DFT results

compound, symmetry, system, theory, remark, result
interstitial O near the interface of amorphous HfO2 on amorphous In3GaZn2O8, -, "0.8 Å into the amorphous HfO2 from interface 2, bonded to 3 Hf + 1 Zn at charge 0, bonded to 3 Hf + 1 Zn at charge -2", HSE06, one site in one model; a metastable level; this method missed its lab check, "(0/-1) charge transition level above the VBM of amorphous In₃GaZn₂O₈ 2.25 eV; trap depth below the conduction band of amorphous In₃GaZn₂O₈, 0/-1 transition 0.01 eV; (0/-1) charge transition level above the VBM of amorphous HfO₂ 2.21 eV; trap depth below the conduction band of amorphous HfO₂, 0/-1 transition 3.35 eV; (-1/-2) charge transition level above the VBM of amorphous In₃GaZn₂O₈ 1.60 eV; trap depth below the conduction band of amorphous In₃GaZn₂O₈, -1/-2 transition 0.67 eV"
ZnTe (F-43m) with P replacing 1.56% of the Te atoms (2.8×10²⁰ cm⁻³), -, "periodic array of neutral dopants, at the undoped r2SCAN+rVV10 lattice, no spin-orbit coupling", r²SCAN, not checked against measurements, "band velocity renormalization v/v_undoped at the Fermi surface (corrected for Brillouin-zone folding) 0.98; unfolded-band spectral weight at kF 97 %; fraction of the band's weight on phosphorus at the Fermi surface 2.0 %; Fermi-surface band character from the original atom on the dopant site, before substitution 1.3 %"
BAs (F-43m) with Si on 6.25% of the As sites (2.3×10²¹ cm⁻³), -, "periodic array of neutral dopants, at the undoped r2SCAN lattice, no spin-orbit coupling", TASK on r2SCAN geometries, the same calculation in HSE06 missed its lab check, "optical m* (undoped host, RBA, same hole density p) 0.342 m_0; unscreened ħω_p (undoped host, rigid bands, same hole concentration) 3.03 eV"
rutile (titania), -, "Rh on the Ti site (Rh_{Ti}), charge +1, spin 1, about Cs symmetry, nucleus: Ti with 6 O at 1.82 to 2.16 Å, 3.66 Å from the atom with the most spin, mean of 2 alike", DD-PBE0 on HSE06 geometries, hardly checked against measurements for such a metal, ⁴⁷Ti isotropic hyperfine coupling constant 0.40 MHz; ⁴⁷Ti anisotropic hyperfine coupling b (A∥ = a + 2b) -0.35 MHz
amorphous InGaZnO4 with 6.9 OH per nm², -, "band of the bend of OH bonded to Al and In (the lower in wavenumber of 2 such; 2 modes per cell) at the reacting site after the step O-H* + AlMe3 → O-AlMe2* + CH4, 1.2 nm² cell", rev-vdW-DF2, "such values missed their lab check in r2SCAN+rVV10; one small patch, and a learned potential made the glass; the product may have lower forms; less sure, as it couples to atoms that were held", intensity-weighted centroid of the harmonic frequencies 382 cm^-1
diamond cubic silicon, Fd3̄m, "S–Se defect pair (S_{Si}–Se_{Si}), net spin 0 μB at charge +2 and 1 μB at charge +1", r²SCAN, such values missed their lab check, "relaxation energy in charge state +2, from the equilibrium geometry of charge state +1 0.02 eV; dimensionless Huang–Rhys coupling constant S for the defect relaxing in charge state +2 from its charge +1 geometry 0.85; effective vibrational energy ħΩ of the charge +2 state along the +2/+1 configuration coordinate 24 meV; relaxation energy in charge state +1, from the equilibrium geometry of charge state +2 0.02 eV; dimensionless Huang–Rhys coupling constant S for the defect relaxing in charge state +1 from its charge +2 geometry 0.83; effective vibrational energy ħΩ of the charge +1 state along the +2/+1 configuration coordinate 23 meV"
"single F atom on free-standing nanoporous graphene (one hexagon of six C atoms removed, 6 pore-edge atoms substituted by O)", -, where it lands, rev-vdW-DF2 on r2SCAN+rVV10 geometries, -, net spin magnetic moment μs 1 Bohr magnetons
tetragonal hafnium orthosilicate (HfSiO₄), I4₁/amd, "Si–Y defect pair (Si_{Hf}–Y_{Hf}), charge 0, spin 1/2, about Cs symmetry, nucleus: Si with 4 O at 1.59 to 1.70 Å, 1.7 Å from the atom with the most spin", HSE06, "a lower, rearranged state exists; the isotropic part lacks core polarization", ²⁹Si A-tensor principal component of least magnitude 28.4 MHz; ²⁹Si A-tensor principal component of second-largest magnitude 30.9 MHz; ²⁹Si A-tensor eigenvalue of greatest magnitude 32.3 MHz
amorphous phase of In-Ga-Zn-O with 2:1:3 cation stoichiometry, -, "In atom (with a share of the trapped electrons; neighbours O at 2.05, 2.15, 2.39 and 2.60 Å; nearest metal Zn at 2.55 Å; 3.89 Å from the defect) at an O vacancy holding one H (charge -1; as H on metal; the missing O was bonded to 3 In and 1 Zn; nearest metals In at 2.0 Å, Zn at 2.4 Å, In at 2.4 Å, In at 2.5 Å and Zn at 2.9 Å)", r²SCAN, "such values missed their lab check, which had only other elements; a learned potential made the glass; metals trap two of the electrons, and in HSE06 such forms are almost never as stable as charge +1; includes a lasting rearrangement of the glass; the sign means little, as η is near 1", ¹¹⁵In quadrupole coupling C_Q (eQV_zz/h) -424 MHz; quadrupolar asymmetry 0.96
"Ge(100)-(2×1), with one SH and one H on each dimer, and every SH on the same side of the row", -, "etch step (*Ge)2(*GeH)Ge(SH) + HCl(g) → (*Ge)2GeCl(SH) + *GeH2 (HCl breaking the Ge-Ge dimer bond), at a site where one Ge atom starts bonded to S at 2.26, Ge at 2.45, Ge at 2.46, Ge at 2.50 Å, 1.28 nm² cell", HSE06-D3(BJ)//r2SCAN+rVV10, not checked against measurements, E_ads of the reactant prior to reaction (more negative = stronger binding) -0.34 eV; product energy with respect to the separated reactants -0.43 eV
H diffusion along the [12̄10] symmetric tilt boundary with a (202̄1) boundary plane in hcp Ru, -, -, RPBE, the same calculation in r2SCAN missed its lab check, E(substitutional H) − E(most stable H state there) 1.50 eV; relative stability of the H interstitial (energy above the lowest-energy H state there) 0.00 eV
cubic ruthenium monosilicide (RuSi), Pm3̄m, "vacancy-assisted Ir migration, on Si's site, paired with a vacancy of Si", optB86b-vdW on r2SCAN geometries, not checked against measurements; an upper bound; activation energies built on it missed their lab check, "Em (3D) 1.67 eV; highest saddle-point energy for solute jumps, relative to the most stable solute–vacancy pair 1.43 eV"
c-indium(III) oxide, -, "Ag on the In site (Ag_{In}), on the In site with 6 O neighbours at a mean 2.19 Å, net spin 0 μB at charge 0 and 1 μB at charge -1", HISS + one-dimensional multiphonon theory with HSE06 coupling, "depends on where the coupling is taken; such values missed their lab check badly, and real capture can be far faster", "σn (direct multiphonon, 300 K, q = 0) 5.2e-19 cm²"
α-cristobalite SiO₂(101) surface with 4.9 OCH₃ groups per nm², -, "surface C atom (bonded to 3 H, and to N of the adsorbate; 0.8 Å above the adsorbate-free surface's top heavy atom) beside reacted NH3 (split into CH5N (with CH3 from the slab, with no bond to the surface) and H (on O)), coverage 0.61 per nm²", PBEsol ΔSCF on r2SCAN+rVV10 geometries, "its lab check passed, but had no case like this; other products may be lower", "C 1s core-level binding energy (CLBE, from the surface's pre-adsorption vacuum level, aligned to one measured peak) 290.78 eV"
BaF₂(111), -, "reaction Ba* + 2 F* + pyridine(g) → Ba vacancy + BaF2(py)(g) (py = pyridine) at a top Ba atom (originally bonded to 7 F), 1.48 nm² cell", rev-vdW-DF2//r2SCAN+rVV10, not checked against measurements, overall ΔE per removed atom 4.79 eV
hexagonal Al₃Ir, P6₃/mmc, "suspended (0001)-oriented film, 0.39 nm in thickness,, 3 atomic layers, both faces Al-terminated and cut 1.32 Å above the next Al/Ir layer, 300 K, current along [11-20]", PBEsol + non-self-consistent spin-orbit coupling on rescaled r2SCAN geometries, "not checked against measurements; run without spin, though it may be magnetic", "ballistic conductance per unit width 3.77 G₀/nm; ballistic conductance per unit cross-sectional area 0.756 ×10¹⁵ S/m²; per-area ballistic conductance ratio (G/A)/(G/A)_bulk 2.83; bulk-normalized conductivity (CRTA, same τ as bulk) 1.51"
clean aluminum (111) surface, -, "ordered monolayer of the carboxylic acid C12H24O3 (R-COOH → RCOO* + ½ H2, R = 11-hydroxyundecyl), 4.15 molecules per nm², 2 per cell", rev-vdW-DF2, this kind of calculation missed its lab check; such changes were mostly too negative; a thicker slab binds a little more weakly, work function shift relative to the uncoated surface -2.27 eV
"θ_O = 0.5 ML on W(110), threefold hollow sites, (2×1)", -, "band of the symmetric C-H stretch of CH3 bonded to N (one mode per cell) at the reacting site after the step SiMe3(NMe2) → SiMe3* + NMe2*, 1.1 nm² cell", r2SCAN+rVV10, the product may have lower forms, mean bond length ⟨r⟩ of the stretching bonds 1.095 angstrom; axial component of the bond's Cartesian interatomic force constant 29.0 eV/Å²
pristine Cu(111) surface, -, "reaction ZnEt* → Zn* + Et* (further dissociation; following ZnEt2 → ZnEt* + Et*; the grafted Zn is bonded to three Cu of the surface), 0.88 nm² cell", r2SCAN+rVV10, other bonds change too, transition-state interatomic distance of the Zn–C bond broken in the reaction 2.51 angstrom; lower bound on the imaginary vibrational wavenumber of the transition state 85 cm^-1
4H-silicon carbide, -, "Ga–C defect pair (Ga_{Si}–Cᵢ), 4H polytype, charge 0, spin 1/2, on the quasi-cubic site of Si, about Cs symmetry, nucleus: C with 4 Si at 1.86 to 1.90 Å, 3.02 Å from the atom with the most spin, mean of 2 alike", r2SCAN on HSE06 geometries, in a test radical the isotropic part was over 25% off the all-electron value, isotropic ¹³C hyperfine coupling constant 12.9 MHz; anisotropic ¹³C HFC A_aniso (A∥ = A_iso + 2A_aniso) 2.02 MHz
an extra Sr atom in amorphous Ta2O5, -, "charge +2, Fermi level at mid-gap, mean over cells' lowest sites", DD-PBE0 on r2SCAN geometries, not checked against measurements; a learned potential made the glass, insertion energy relative to an isolated Sr atom -7.69 eV
hexagonal niobium disilicide (NbSi₂), P6₂22, "vacancy-assisted Os migration, on Nb's site, paired with a vacancy of Nb, rich limits set by the pure elements or spontaneous vacancies, ignoring other compounds", RPBE on r2SCAN geometries, the same calculation in r2SCAN missed its lab check; an upper bound; diffusion in real samples may be far faster, Nb-rich activation energy for diffusion via equilibrium vacancies 8.13 eV; Si-rich activation energy for diffusion via equilibrium vacancies 6.55 eV
the reaction Rh(CH2CHCH2)(CO)2* + O* → Rh(CO)2* + CH2CH(CH2)O* on Rh(211) precovered with 7.5 O per nm², -, 1.07 nm² cell, optB88-vdW//rev-vdW-DF2, "the same calculation in rev-vdW-DF2 missed its lab check on clean surfaces' barriers; the layer rearranges into a higher form than its reference, and a lower one may exist; the barrier may be too low, as DFT didn't follow the whole path; DFT didn't follow the whole path", E_act vs. separately adsorbed reactants 1.63 eV
hydroxylated wz-ZnO(0001) (5.6 μ-OH nm⁻²), -, "C atom (in C3H9Sn; bonded to 3 H and Sn; one of 3 alike) of the adsorbed product of the step O-H* + SnMe4 → O-SnMe3* + CH4, coverage 0.92 per nm²", r2SCAN+rVV10, the slab has an unscreened polarization field; the product may have lower forms, d(C–H) 1.09 angstrom; d(C–Sn) 2.15 angstrom; z − z(top heavy atom of the adsorbate-free surface) 2.8 angstrom